{"formula": "SrReF6", "sg": "Fm-3m, #225", "xc": "SevenNet-0+D3(BJ) (machine-learned potential)", "bulk modulus [GPa]": 62}
{"formula": "MgLuNO", "sg": "P4/mmm, #123", "xc": "HISS", "bulk modulus [GPa]": 178}
{"formula": "Mg3PtAu2", "sg": "P4/mmm, #123", "xc": "PET-MAD-S 1.6 (machine-learned potential)", "bulk modulus [GPa]": 86}
{"formula": "BeHgS2", "sg": "Pmn2_1, #31", "xc": "DFT-PBEsol", "bulk modulus [GPa]": 72}
{"formula": "Ba2IrAuGe", "sg": "P4/nmm, #129", "xc": "DFT-PBEsol", "bulk modulus [GPa]": 39}
{"formula": "SrMgZnGa2", "sg": "I-4m2, #119", "xc": "PET-OMAD-S (machine-learned potential)", "bulk modulus [GPa]": 47}
{"formula": "BaCuSn", "sg": "P4/nmm, #129", "xc": "DFT-PBEsol", "bulk modulus [GPa]": 35}
{"formula": "FePd2S2", "sg": "Ibam, #72", "xc": "PET-OMat-S (machine-learned potential)", "bulk modulus [GPa]": 114}
{"formula": "SrCo2Ga2", "sg": "I4/mmm", "xc": "DFT-PBEsol", "bulk modulus [GPa]": 72}
{"formula": "Pd2Pt7AuAg", "sg": "Cm, #8", "xc": "PET-OMat-S (machine-learned potential)", "bulk modulus [GPa]": 199}
{"formula": "Sr2Au3Ga", "sg": "Pmm2, #25", "xc": "PET-OMAD-S (machine-learned potential)", "bulk modulus [GPa]": 54}
{"formula": "Y2BiSbO6", "sg": "R3, #146", "xc": "MACE-MPA-0+D3(BJ) (machine-learned potential)", "bulk modulus [GPa]": 40}
{"formula": "RhPd8", "sg": "I4/mmm, #139", "xc": "DFT-PBEsol", "bulk modulus [GPa]": 214}
{"formula": "Nb2PtAl3", "sg": "P6_3/mmc, #194", "xc": "DFT-PBEsol", "bulk modulus [GPa]": 179}
{"formula": "HfNb2WSi2", "sg": "Fmm2, #42", "xc": "DFT-r2SCAN", "bulk modulus [GPa]": 204}
{"formula": "CsRbRuCl4Br2", "sg": "I-4m2, #119", "xc": "DFT-PBEsol", "bulk modulus [GPa]": 13}
{"formula": "Ca2AlGeP", "sg": "P21/m", "xc": "DFT-PBEsol", "bulk modulus [GPa]": 53}
{"formula": "TiAlBr2Cl4", "sg": "P-1, #2", "xc": "MACE-MPA-0 (machine-learned potential)", "bulk modulus [GPa]": 26}
{"formula": "Ta5Pt", "sg": "C2/m, #12", "xc": "DFT-PBEsol", "bulk modulus [GPa]": 230}
{"formula": "Ti4Co3IrAs4", "sg": "P-43m", "xc": "DFT-r2SCAN", "bulk modulus [GPa]": 179}
{"formula": "HfTiZnGa", "sg": "I-4m2", "xc": "PET-OMAD-S (machine-learned potential)", "bulk modulus [GPa]": 115}
{"formula": "CoCuIn3", "sg": "P3m1", "xc": "SevenNet-0 (machine-learned potential)", "bulk modulus [GPa]": 93}
{"formula": "Nb2ZrVB3", "sg": "Cm, #8", "xc": "PET-OMAD-S (machine-learned potential)", "bulk modulus [GPa]": 167}
{"formula": "LaV6Sn6", "sg": "P6/mmm", "xc": "DFT-r2SCAN", "bulk modulus [GPa]": 125}